Computed values

[PBEsol] CsZnF3 (cesium zinc trifluoride) (Pm-3m): volume per atom = 14.8 Å³/atom